Simulation summary

Compound	Symmetry	Case	Method	Volume per atom [Å^3/atom]
ZnInAsSe	R3m	-	SevenNet-0 (machine-learned potential)	26.9
BaSrCaMg	#99	superlattice period 1 + 1	DFT-PBEsol	42.6
AuIn2Sn2Sb	#13	superlattice period 2 + 2	PET-OMat-S (machine-learned potential)	29.2
4H-SnS2	P63mc	-	PET-MAD-S 1.6+D3(BJ) (machine-learned potential)	22.9
Ca2MgH6	#164	-	PET-OMat-S (machine-learned potential)	10.5
WBC	#10	superlattice period 1 + 1	DFT-HSE06	8.9
K4ZnCdPbSn	#8	-	PET-MAD-S 1.6 (machine-learned potential)	37.5
LaKF4	P4/mmm	-	DFT (LDA)	15.9
NbVFe	#59	superlattice period 2 + 2	DFT-PBEsol	13.4
In2As2TeSSe4	#156	superlattice period 1 + 1	rev-vdW-DF2	25.1
SrAuSn2	#63	-	DFT-PBEsol	27.0
Ca2Ir2In	Immm	-	DFT-PBEsol	21.5